{"formula": "GeSi3Sn6", "sg": "P1, #1", "case": "neutral silicon on the tin site (site 4 of 6), 30-atom cell", "xc": "OFR2", "density of states within about 0.4 eV of the Fermi level [states/eV per atom]": 0.128}
{"formula": "hexagonal delafossite CuO2Sc", "case": "scandium-site hafnium, 1 in 8", "xc": "r2SCAN", "remark": "doubtful", "substitution energy [eV]": 2.04}
{"formula": "Mn4Si2Y", "sg": "Cmmm, #65", "xc": "r2SCAN-L", "density of states within about 0.2 eV of the Fermi level [states/eV per atom]": 0.642}
{"formula": "MoNbW4(100) surface", "sg": "C2/m, #12", "case": "15.5 Å film", "xc": "HSE06", "density of states within about 0.2 eV of the Fermi level [states/eV per atom]": 0.420}
{"formula": "WCo", "sg": "P63/mmc", "case": "Al substituting for Co, 1 in 18", "xc": "MACE-MPA-0 (machine-learned potential)", "substitution energy [eV]": -0.53}
{"formula": "La2Ni4InGa3", "sg": "P-4m2", "case": "neutral La-on-Ga antisite (4-fold site), 30-atom cell, from the pure elements", "xc": "PET-OMat-S (machine-learned potential)", "formation energy [eV]": 0.83}
{"formula": "Ni3Sc2Si(10-10) surface", "sg": "P6_3/mmc, #194", "case": "8.6 Å film", "xc": "HSE06", "density of states within about 0.2 eV of the Fermi level [states/eV per atom]": 0.510}
{"formula": "Hf2O8SiTi", "sg": "I-4m2, #119", "case": "silicon-site aluminum, 1 in 4", "xc": "HSE06", "calculated widest gap near the Fermi level [eV]": 4.790, "calculated gap between filled and empty levels [eV]": 0.559, "net spin moment of the cell [μB]": 1, "largest spin moment on one atom [μB]": 0.189}
{"formula": "magnesium aluminium oxide", "sg": "I4_1/amd, #141", "case": "aluminum-site gold, 1 in 8", "xc": "PET-OMAD-S (machine-learned potential)", "substitution energy [eV]": 9.09}
{"formula": "CaScSb", "sg": "P4/nmm", "case": "neutral Sc vacancy, 24-atom cell, from the pure elements", "xc": "HSE06", "remark": "doubtful: it includes the strain energy of another functional's geometry", "formation energy [eV]": 1.17}
{"formula": "Al2Hf6Ru", "sg": "P-62m, #189", "case": "neutral aluminum monovacancy, 27-atom cell", "xc": "HISS", "density of states within about 0.4 eV of the Fermi level [states/eV per atom]": 0.700}
{"formula": "ILaTl", "sg": "P-3m1, #164", "xc": "SevenNet-0+D3(BJ) (machine-learned potential)", "lowest optical phonon at the zone centre (negative if imaginary) [cm⁻¹]": 42.91}
{"formula": "stannite Cu2CdSiTe4", "sg": "I-42m", "case": "Bi substituting for Te, 1 in 16", "xc": "r2SCAN+SOC", "remark": "doubtful: it includes the strain energy of another functional's geometry", "substitution energy [eV]": 1.31}
{"formula": "CdZn26", "sg": "C2/m, #12", "xc": "HSE06", "density of states within about 0.4 eV of the Fermi level [states/eV per atom]": 0.173}
{"formula": "GdSbO4", "sg": "P2/c", "xc": "SevenNet-0 (machine-learned potential)", "bulk modulus [GPa]": 109}
{"formula": "CdMg2N2(110) surface", "sg": "I4/mmm, #139", "case": "8.8 Å film", "xc": "r2SCAN+rVV10", "ionization energy [eV]": 4.32}